Simulation summary

According to r2SCAN+rVV10, C₇H₈Cl₂O₄ (C2) has a mean C Bader volume of 7.1 Å³, a mean H Bader volume of 6.3 Å³, a mean O Bader volume of 15.9 Å³ and a mean Cl Bader volume of 30.2 Å³.
At the r2SCAN+rVV10 level, GaAlSe₃ (Cc) shows a mean Ga Bader volume of 14.6 Å³, a mean Al Bader volume of 6.4 Å³ and a mean Se Bader volume of 34.1 Å³.
At the r2SCAN+rVV10 level, FrLuCuS3 (Cmcm) shows a mean Fr Bader volume of 39.1 Å³, a mean Lu Bader volume of 13.5 Å³, a mean Cu Bader volume of 12.8 Å³ and a mean S Bader volume of 29.7 Å³.
At the r²SCAN level, Y₂V₄Al₃C₃ (C2/c) shows a mean Y Bader volume of 14.2 Å³, a mean V Bader volume of 10.7 Å³, a mean Al Bader volume of 20.6 Å³ and a mean C Bader volume of 12.6 Å³.